Simulation summary

aqueous equilibrium [Sb(OH)3] + Br⁻ + H⁺ ⇌ [SbBr(OH)2(H2O)] by r2SCAN-D4/SMD//B3LYP-D4 with 12 explicit outer waters (remark: not checked against measurements, and ωB97M-V/SMD's mean absolute error on binding constants is 2.5 log units) -> log10(Keq) at T = 25 °C -1.0
Zr (#194), beryllium impurity atoms dissolved by PBEsol on r2SCAN geometries (remark: the same calculation in r2SCAN missed its lab check) -> equilibrium activation energy for diffusion by the interstitial mechanism, relative to its most stable site 1.31 eV
alpha-Al2O3 (#167), complex of a Zn-for-Al substitution and a C-for-Al substitution, charge -1, spin 1/2, about C1 symmetry, nucleus: Al with 6 O at 1.75 to 2.12 Å, 3.09 Å from the atom with the most spin by r2SCAN on HSE06 geometries (remark: the sign means little, as η is near 1) -> e²qQ/h of ²⁷Al -7.52 MHz
zinc blende Al0.67Sc0.33N with C on 2.08% of the anion sites and O on 2.08% of the anion sites, 0 GPa, Al32Sc16CN46O quasirandom supercell, single configuration by r2SCAN+rVV10 -> average Bader charge of Al 2.48 e, average Bader charge of Sc 1.87 e, average Bader charge of N -2.27 e, average Bader charge of O -1.63 e, average Bader charge of C -3.02 e
bixbyite In2O3, Ca-for-In substitution, In sublattice position coordinated by 6 O atoms, mean separation 2.18 Å, total spin magnetization 2 μB (charge state +1), 1 μB (charge state 0) by DD-r2SCAN (remark: the same atoms are lower as another defect; the host itself traps this carrier about as well) -> trap level Et − Ev (+1/0) 0.86 eV, donor ionization energy (+1/0) 2.66 eV
Ni (#225), free-standing (111) slab, 1.4 nm thick,, 7-layer slab by RPBE on rescaled PBEsol geometries (remark: not checked against measurements) -> energy per atom relative to the bulk crystal at 0 K 0.164 eV per atom, effective surface energy γ_eff at 0 K (excess energy per nominal area) 1.68 J/m^2
wurtzite GaN (#186), complex of a Zn-for-Ga substitution and a Mg-for-Ga substitution, charge 0, spin 1, about Cs symmetry, nucleus: Ga with 4 N at 1.93 to 1.95 Å, 3.76 Å from the atom with the most spin, mean of 2 alike by HSE06 (remark: probably depends on the cell's size; the isotropic part lacks core polarization) -> ⁶⁹Ga isotropic hyperfine coupling -28.6 MHz, dipolar hyperfine coupling T(⁶⁹Ga) (A∥ = A_iso + 2T) 0.91 MHz
amorphous oxide of Ga and Zn in the atomic ratio 2:1, O atom (bonded to 3 Ga; 2.48 Å from the defect) at an O vacancy (charge +2; the missing O was bonded to 2 Ga and 1 Zn; nearest metals Ga at 2.3 Å, Zn at 2.3 Å, Ga at 2.4 Å, Ga at 3.1 Å and Ga at 3.4 Å) by HSE06 on r2SCAN geometries (remark: such values missed their lab check; a learned potential made the glass) -> ¹⁷O quadrupole coupling constant (C_Q) 5.61 MHz